{"formula": "ordered Hf₀.₅Zr₀.₅O₂", "sg": "Pc, No. 7", "case": "La–Ti defect pair (LaHf–TiHf), ordered phase of the alloy, minimum-energy defect configuration at each q", "xc": "HSE06", "remark": "not checked against measurements", "lowest principal value of the force dipole tensor at defect charge q = -1, Fermi level at the top of the valence band (positive when it dilates the crystal) [eV]": 10.7, "middle of the three eigenvalues of the elastic dipole P, charge state q = -1, Fermi level pinned at the VBM, P > 0 for expansion [eV]": 13.5, "maximum principal elastic dipole, charge -1, EF − E_VBM = 0 (positive for expansion) [eV]": 22.9}
{"formula": "bilayer GaSe (parallel, AbbA BccB → AbbA CaaC sliding)", "case": "8 GPa out-of-plane compression, bottom-to-top site notation, anions capitalized", "xc": "r2SCAN+rVV10", "remark": "this method missed its lab check", "shear domain-wall width w from the Frenkel-Kontorova (FK) model [nm]": 1.89}
{"formula": "LiF (lithium fluoride)", "sg": "Fm3̄m, No. 225", "case": "fully relaxed (110)[11̄0] shear deformation", "xc": "r2SCAN", "remark": "not checked against measurements; approximate; only a few wavevectors were tested", "critical true stress σc (phonon instability occurs first) [GPa]": 4.97, "engineering shear strain at the onset of instability [%]": 11.7}
{"formula": "zinc-blende SiGe", "sg": "F-43m", "case": "interstitial Zn, an ordered alloy, charge +1, spin 1/2, about Td symmetry, nucleus: Ge with 4 Si at 2.40 Å, 4.81 Å from the atom with the most spin, mean of 4 alike", "xc": "r2SCAN on HSE06 geometries", "remark": "the isotropic part lacks core polarization", "isotropic ⁷³Ge hyperfine constant [MHz]": -3.80, "b(⁷³Ge) (hyperfine tensor with A∥ = a + 2b) [MHz]": -0.09}
{"formula": "MgZnSe2", "sg": "P-4m2", "case": "Zr on Mg's site, an ordered alloy", "xc": "r2SCAN+rVV10 with HSE06 band edges", "0–0 transition energy for hole capture starting from charge state +1 [eV]": 1.60, "E_rel (h⁺ capture at q = +1) [eV]": 0.36, "avg. phonon energy (h⁺ capture at q = +1) [meV]": 26, "lower-bound estimate of the Huang–Rhys parameter S for hole trapping in charge state +1": 14.0, "classical barrier height Eb for nonradiative h⁺ capture at q = +1 [eV]": 1.06, "emission bandwidth at 300 K for hole capture by a center of charge +1 [eV]": 0.33}
{"formula": "clean (111) surface of rhodium", "case": "loss peak (mostly the O-C stretch of CH3 bonded to O) in the infrared difference spectrum (after less before, reacting groups only, field normal to the surface, 20 cm-1 line width) of the step OMe* + H* → MeOH (earlier: MeOH dissociates at a bond to H), cell area 1.0 nm²", "xc": "r2SCAN+rVV10", "remark": "such values missed their lab check in r2SCAN+rVV10; the product may have lower forms", "harmonic vibrational frequency [cm^-1]": 1014}
{"formula": "amorphous multicomponent oxide with In, Ga and Zn cations in a mole ratio of 2:1:3", "case": "O atom (bonded to 3 In and 2 Zn; 2.92 Å from the defect) at interstitial H (charge +1; as a hydroxyl; nearest metals In at 2.5 Å, Zn at 2.6 Å, In at 2.6 Å, Zn at 2.7 Å and Zn at 2.8 Å)", "xc": "LAK on r2SCAN geometries", "remark": "such values missed their lab check; a learned potential made the glass", "C_Q(¹⁷O) [MHz]": -2.05}
{"formula": "H₃O⁺-assisted cleavage of the Si–O bond by H₃PO₄ in water for the Si(OSiH₃)F₂-OSiH₃ cluster model of SiO₂", "case": "3 additional explicit water molecules, 1 M preassociated etchant, associative pathway", "xc": "PBE0-D3(BJ)/SMD//B3LYP-D4", "remark": "this method missed its lab check", "ΔG of the product complex vs. separated reactants (25 °C) [kJ mol⁻¹]": 46.2}
{"formula": "AlPt", "sg": "P2₁3, No. 198", "case": "free-standing 0.73 nm thick (100) film, 6-atomic-layer slab, both surfaces Al/Pt-terminated and cut 0.92 Å above the next Al/Pt layer, ordered O adlayer on the top surface at 4.2 atoms/nm²", "xc": "r2SCAN", "DOS(EF) normalised by the number of atoms in the conductor [states/(eV atom)]": 0.349}
{"formula": "O vacancy with 2 neighboring O replaced by 2 N, near the a-HfO₂/a-In₂O₃ interface", "case": "d_int = 0.6 Å (in a-In₂O₃, from interface #1)", "xc": "r2SCAN", "remark": "one site in one model; shallow levels aren't counted; the defect moves or rebonds away from this site; includes a wider rearrangement of the stack; a more oxidized form may be more stable", "equilibrium trap charge state with EF at Ev of a-In₂O₃ [e]": 6, "thermodynamically stable charge state for EF at the a-In₂O₃ CBM [e]": 3}
{"formula": "the gas-phase reaction IrBr4 → IrBr3 + Br", "xc": "CCSD(T)//PBE0-D3(BJ)", "remark": "not checked against measurements; a ground state's spin is unsure; the program warned about an electronic state", "BDE at 298 K [kJ mol⁻¹]": 174.4}
{"formula": "SiH₂CH₃ on Si-precovered (8.9 nm⁻²), Si-terminated Mo₃Si(110)", "case": "surface cell area 1.35 nm²", "xc": "rev-vdW-DF2", "net Bader charge of the adsorbate [e]": 0.25, "adsorption-induced work function change [eV]": -0.35, "maximum harmonic vibrational wavenumber of the adsorbate [cm^-1]": 3025}
{"formula": "amorphous Ga-Zn oxide (Ga:Zn = 2:1)", "case": "O atom (bonded to 3 Ga at 1.88 to 1.93 Å), defect-free, quenched sample 7", "xc": "r2SCAN with semicore states", "remark": "such values missed their lab check; a learned potential made the glass", "C_Q(¹⁷O) [MHz]": 5.47}
{"formula": "amorphous In-Ga-Zn oxide (In:Ga:Zn = 4:1:1)", "case": "In atom (bonded to 6 O; 3.26 Å from the defect) at interstitial H (charge -1; as a hydroxyl; nearest metals Ga at 2.4 Å, In at 2.7 Å, In at 2.7 Å, In at 2.9 Å and In at 3.1 Å)", "xc": "HSE06 on r2SCAN geometries", "remark": "such values missed their lab check, which had only other elements; a learned potential made the glass; metals trap two of the electrons, and in HSE06 such forms are almost never as stable as charge +1; includes a lasting rearrangement of the glass", "C_Q (e²qQ/h) of ¹¹⁵In [MHz]": 126}
{"formula": "a-In-Zn-O (cation ratio In:Zn = 1:1)", "case": "O atom (bonded to 2 In and 1 Zn; 3.46 Å from the defect) at an O vacancy (charge +2; the missing O was bonded to 1 In and 3 Zn; nearest metals In at 1.9 Å, Zn at 2.2 Å, Zn at 2.6 Å, Zn at 3.0 Å and Zn at 3.3 Å)", "xc": "r2SCAN", "remark": "such values missed their lab check; a learned potential made the glass; includes a lasting rearrangement of the glass", "C_Q(¹⁷O) [MHz]": 4.87, "electric-field-gradient (EFG) asymmetry η": 0.01}
{"formula": "GaAlAs₂ (space group P-4m2) with 12.5% of the Ga atoms replaced by Mg (1.4×10²¹ cm⁻³)", "case": "ordered alloy, neutral dopants in a periodic supercell, undoped r2SCAN lattice parameters, without SOC", "xc": "HSE06 on r2SCAN geometries", "remark": "this method missed its lab check", "hole optical effective mass along c from the rigid bands of the pristine host at equal carrier density [m₀]": 0.493, "optical mass m*_opt normal to c (undoped host, rigid bands, same hole concentration) [m₀]": 0.495}
{"formula": "InAl3As4", "sg": "P-43m", "case": "H on As's site, an ordered alloy", "xc": "r2SCAN with HSE06 band edges", "remark": "such peaks were too low in GaN", "Eem (radiative e⁻ capture, initial charge +2) [eV]": 0.72}
{"formula": "bare Ru(0001)", "case": "band of the bend of SiH bonded to three Ru (2 modes per cell) at the reacting site after the step SiH3* → SiH2* + H* (earlier: SiH4 dissociates at its bond to H), 1.0 nm² cell", "xc": "rev-vdW-DF2", "remark": "not checked against measurements; other bonds also changed, which the equation doesn't show; the product may have lower forms", "out-of-plane IR intensity per cell [km/mol]": 0.0}
{"formula": "clean (111) surface of aluminum", "case": "C atom (in C6H7; bonded to 3 H and C) of reacted Pt(MeCp)Me3 (split into C3H9Pt (on Al) and C6H7 (on Al)), adsorbed at a surface density of 0.91 × 10¹⁴ per cm²", "xc": "r2SCAN ΔSCF on r2SCAN+rVV10 geometries", "remark": "its lab check passed, but had no case like this; other products may be lower; the hole is probably overscreened in this small cell; a charge-transfer final state, so the main line may lie higher", "EB(C 1s) (EF = 0, calibrated to one experimental line) [eV]": 285.60}
{"formula": "RhSi (rhodium silicide)", "sg": "Pnma, No. 62", "case": "Ir at the Si position (IrSi), chemical-potential range limited by precipitation of the pure elements or by vacancies forming spontaneously, without other compounds as competing phases", "xc": "optB86b-vdW on r2SCAN geometries", "remark": "not checked against measurements; may not be converged with the cell's size", "dissolution energy of Ir from bulk Ir (Rh-rich) [eV]": 2.01, "dissolution energy of Ir from bulk Ir (Si-rich) [eV]": 3.58}
{"formula": "the product complex of the gas-phase protolysis Hf(N(CH3)2)4 + CH3CH(CH3)OH → Hf(CH3CH(CH3)O)(N(CH3)2)3 + HN(CH3)2", "case": "singlet", "xc": "PW6B95-D3(BJ)//ωB97X-D3(BJ)", "remark": "not checked against measurements", "298 K enthalpy referenced to the isolated reactants [kJ mol⁻¹]": -139.9}
{"formula": "ZrO₂/SiO₂ bilayer on (001) silicon", "case": "O atom (bonded to 3 Zr at 1.94 to 2.27 Å; 2.5 Å from the defect's centre; 3.4 Å into the amorphous ZrO2 from the SiO2/ZrO2 interface nearest the channel's lower face) at interstitial O (charge -2; 3.2 Å into the amorphous ZrO2 from the SiO2/ZrO2 interface nearest the channel's lower face) in a stack", "xc": "r2SCAN ΔSCF on HSE06 geometries", "remark": "atoms' shifts narrowly missed their lab check; one small model of the interface; includes a wider rearrangement of the stack; includes this model's interface dipole", "O 1s binding energy shift with respect to the average peak position within the amorphous SiO₂ on top of the channel without the defect [eV]": -1.77}
{"formula": "Mo(CO)6 adsorbed on fluorinated anatase TiO2(101), with 5.2 terminal F and 5.2 bridging F per nm²", "case": "coverage 0.86 per nm², intact", "xc": "r2SCAN+rVV10", "remark": "the gap nearly closes, so it's sensitive to the cell and method", "deformation energy of the substrate [eV]": 0.02, "ΔE_def of the adsorbate [eV]": 0.01, "ΔE_int of the deformed adsorbate and slab [eV]": -0.53, "nonlocal correlation contribution to the adsorption energy (dispersion) [eV]": -0.37}
{"formula": "amorphous HfO2 between TaN(001) electrodes with 4.8 more O per nm²", "case": "Hf atom (bonded to 6 O at 1.97 to 2.37 Å and 1 N at 2.19 Å; 2.2 Å from the defect's centre; 2.7 Å into the amorphous HfO2 from the electrode's outer plane) at an O vacancy (2.0 Å into the amorphous HfO2 from the electrode's outer plane) in a stack", "xc": "PBEsol ΔSCF on r2SCAN geometries", "remark": "atoms' shifts narrowly missed their lab check; one small model of the interface; the stack has a lower, rebuilt form; includes a wider rearrangement of the stack; atoms move off their sites; without the defect, a final state screened by an electron from the metal, up to 1 eV under the poorly screened one; a final state screened by an electron from the metal, up to 1 eV under the poorly screened one; the frozen core made Hf's shifts 21% too large in test molecules", "change in the same atom's Hf 4f binding energy on introducing the defect [eV]": -0.40, "Hf 4f core-level shift in the initial-state approximation, with respect to the same atom in the absence of the defect [eV]": -0.29, "final-state contribution to the Hf 4f core-level shift relative to the same atom without the defect [eV]": -0.11}